Calculated properties

alpha-cristobalite SiO₂ (101) surface carrying 4.9 × 10¹⁴ single silanols/cm², band of the O-Si stretch of SiH3 bonded to O (mixed with the Si-O stretch of O bonded to Hf and Si; symmetric Hf-O stretch of O bonded to Hf and Si; one mode per cell) at the reacting site after the step Hf-O-H* + SiH3(NiPr2) → Hf-O-SiH3* + HNiPr2 (earlier: HfCl4 binds at O-H and loses Cl as HCl, then H2O replaces the grafted group's Cl with OH, releasing HCl (three times)), 1.6 nm² cell
functional: r2SCAN+rVV10
remark: the product may have lower forms
mean length of the stretching bonds: 1.632 Å
Cartesian force constant between the bond's two atoms (along the bond): 25.6 eV/Å²
share of the named motion in the band: 27 %

H-terminated Si(001)-(2×1), band of the Si-H stretch of SiH bonded to three Si (2 modes per cell) at the reacting site before the step BH3(g) + H* → BH2* + H2(g) (at a surface Si atom), 2.4 nm² cell
functional: DFT (PBEsol)
mean length of the stretching bonds: 1.506 Å

β-Si₃N₄(0001) surface terminated with 6.0 NH₂ and 6.0 NH per nm², band of the N-H stretch of hydrogen-bonded NH2 bonded to two Si (the lower in wavenumber of 2 such; one mode per cell) at the reacting site before the step N-MoF5* + N2H4 → N-MoF4(NHNH2)* + HF (earlier: MoF6 binds at N-H and loses F as HF; one surface proton had also moved), 1.5 nm² cell
functional: DFT (PBEsol)
mean length of the stretching bonds: 1.078 Å